{"formula": "Ni2AcAs2", "sg": "I4/mmm", "case": "(101) face, spin-unpolarized", "xc": "r²SCAN", "vacuum work function [eV]": 3.94}
{"formula": "Ni12In6TaTe12", "sg": "P-1", "case": "(010) surface, no spin", "xc": "r2SCAN+rVV10", "vacuum work function [eV]": 5.06}
{"formula": "AlRuLu2", "sg": "Fm-3m", "case": "(311) face", "xc": "r²SCAN", "vacuum work function [eV]": 3.29}
{"formula": "CuZrSi", "sg": "Pnma", "case": "(100) face", "xc": "r²SCAN", "vacuum work function [eV]": 3.79}